DFT results

Migration of the Sn interstitial in TaN (P-6m2) was studied in PBEsol on r2SCAN geometries (remark: not checked against measurements; a lower path may be missing), where its in-plane migration barrier, (001) plane equals 4.22 eV, its upper limit on the migration energy for diffusion in all three dimensions equals 4.83 eV, its solution energy at the highest saddle point, relative to bulk Sn equals 18.93 eV and its Em for the direct interstitial mechanism, solute never residing on a host site equals 2.62 eV.